Task: estimate the HSE06 result for RbKPdBr4 [Pmmm].
Answer: computed band gap 2.73 eV

Q: What does HSE06 give for SrAc₂S₂H₄ [I4/mmm]?
A: The computed band gap is 2.24 eV.

Task: estimate the PBEsol+U result for cubic ZnSe (-3% uniaxial strain along [111]).
Answer: computed band gap 1.25 eV
Measurements on unstrained ZnSe (zincblende, F-43m) find a band gap of 2.67 eV.

Q: What does HSE06 give for TaTiSi₂P₂ [P4mm]?
A: The computed band gap is 0.00 eV.

Q: What does LDA give for Rh5Zn [P4/mmm]?
A: The computed band gap is 0.00 eV.

Q: What does r2SCAN give for SnGe₃ [R3m] (+1.5% biaxial strain in the (0001) plane, other dimensions held)?
A: The computed band gap is 0.00 eV.

Task: estimate the DD-RSH-CAM result for CsLu₂F₇ [Cmmm].
Answer: computed band gap 12.67 eV

Q: What does r2SCAN give for ZrNb3C2N2 [P4/mmm]?
A: The computed band gap is 0.00 eV.

Task: estimate the DD-r2SCANH result for CdHgZn₂S₄ [R3m].
Answer: computed band gap 2.00 eV

Q: What does GW (G₀W₀@r2SCAN) give for Cs6Au4BrCl [I4/mmm]?
A: The computed band gap is 3.18 eV.

Task: estimate the HSE06 result for Rh2PdZn3 [P4/mmm] (+1% biaxial strain in the (100) plane, other dimensions held).
Answer: computed band gap 0.00 eV

Task: estimate the HSE06 result for In4Cu4BiSb3 [P-43m].
Answer: computed band gap 0.00 eV

Q: What does LDA give for HfMo₃Ga₂C₂ [P3m1]?
A: The computed band gap is 0.00 eV.

Q: What does DD-RSH-CAM give for CsC₂O₂ [C2/m]?
A: The computed band gap is 6.23 eV.

Q: What does r2SCAN+SOC give for CuAuSn [I4/mmm] (+1.5% biaxial strain in the (001) plane, other dimensions held)?
A: The computed band gap is 0.00 eV.

Task: estimate the HSE06 result for Ga₃AlPAs₃ [R3m].
Answer: computed band gap 1.84 eV

Task: estimate the TASK result for BiSb₃P₄S₄ [P1].
Answer: computed band gap 1.45 eV

Q: What does DD-RSH-CAM give for AlPSnS [P3m1]?
A: The computed band gap is 1.82 eV.

Task: estimate the HISS result for Cu2InAlS4 [I-42m].
Answer: computed band gap 2.44 eV

Task: estimate the DD-RSH-CAM result for Ba₂MgAlBO₆ [R3m].
Answer: computed band gap 7.11 eV

Q: What does vdW-DF-cx give for MoCu₄Al₃ [P4/mmm]?
A: The computed band gap is 0.00 eV.

Task: estimate the HSE06 result for Hf₄RhZn [P4/mmm] (+2% biaxial strain in the (001) plane).
Answer: computed band gap 0.00 eV

Task: estimate the HSE06 result for BaAu₂Bi₂ [P2₁/m] (on the lattice of BaAu2Sb2).
Answer: computed band gap 0.00 eV

Q: What does HSE06 give for rock-salt InP [Fm-3m] (-2.25% uniaxial strain along [111], other dimensions held)?
A: The computed band gap is 0.00 eV.
In experiments on unstrained InP (phase not stated), the band gap is 1.41 eV (77 K).

Q: What does HSE06 give for NaC [Immm]?
A: The computed band gap is 4.81 eV.

Task: estimate the HSE06 result for Ga₂AlAs₃ [P3m1] (on the lattice of Ga2AlP3).
Answer: computed band gap 1.85 eV

Q: What does evGW@r2SCAN give for CsYHgBr₆ [P312] (at 3 GPa)?
A: The computed band gap is 4.49 eV.

Q: What does HSE06 give for Cs₂La₂SSe₃ [P3m1] (+1.5% biaxial strain in the (0001) plane, other dimensions held)?
A: The computed band gap is 3.09 eV.

Q: What does PBEsol0 give for Pb₃SnO₆ [R3̄] (at 3 GPa)?
A: The computed band gap is 2.67 eV.

Q: What does optB88-vdW give for GaAlBiSb [Cc]?
A: The computed band gap is 0.00 eV.

Q: What does HSE06 give for HfTiN₂O [I4mm] (-0.8% biaxial strain in the (110) plane)?
A: The computed band gap is 2.07 eV.

Task: estimate the r2SCAN0 result for RbAsCl₃F [P1] (-4.5% biaxial strain in the (001) plane).
Answer: computed band gap 5.63 eV